Simulation summary

r2SCAN+rVV10 gives InGaGe2Te (110) (space group C222_1, #20) a surface formation energy of 0.74 J m⁻².

r2SCAN+rVV10 gives Sc3RhO6 (11-23) (space group R3, #146) a surface formation energy of 2.01 J m⁻².

r²SCAN predicts that NaNiO2 (01-11) (space group P3_121, #152) has a surface formation energy of 0.89 J m⁻².

r²SCAN gives La2O3 (10-10) (space group R-3c, #167) a surface formation energy of 0.98 J m⁻².

r2SCAN+rVV10 predicts that the (010) surface of BaNdAgTe3 (space group Cmcm) has a surface formation energy of 0.57 J m⁻².

r²SCAN gives PdSnF6 (0001) (space group R-3, #148) a surface formation energy of 0.61 J m⁻².

r²SCAN predicts that Sr2FeRuO6 (-111) (space group P1, #1) (remark: may be polar) has a surface formation energy of 1.33 J m⁻².

r²SCAN predicts that the (11-20) surface of K2GeSiB6 (space group R3m) has a surface formation energy of 1.83 J m⁻².

r²SCAN predicts that the (0001) surface of CsGeI3 (space group R3m) has a surface formation energy of 0.10 J m⁻².

r2SCAN+rVV10 predicts that the (0001) surface of B13O6S9 (space group P3) has a surface formation energy of 0.14 J m⁻².

r2SCAN+rVV10 predicts that LaCuAl (21-31) (space group P-62m, #189) has a surface formation energy of 1.36 J m⁻².

r2SCAN+rVV10 gives the (001) surface of Cs2FeVS4 (space group F222) (remark: perhaps lowered by a distortion) a surface formation energy of 0.24 J m⁻².